## SiH2Cl2 on a GaAs(110) slab terminated by one OH per top Ga atom and one H per top As atom, molecular adsorbate, areal density 0.74 nm⁻²
r²SCAN+rVV10 results
remark: the surface is metastable, as it has a lower form; at best metastable, as a reacted form is lower in r2SCAN+rVV10
shortest bond from adsorbate Si to surface O: 1.88 Å
min. d(H···Cl), H-bond with surface O-H as the donor: 2.26 Å
maximum change in Si–Cl bond length upon adsorption: 0.180 Å
maximum change in Si–H bond length upon adsorption: 0.013 Å